DFT results

Q: What does AM05 give for ordered SrSi0.5Ge0.5N2 (I-4, #82)?
A: The hole effective mass (harmonic mean over directions) is 1.277 mₑ.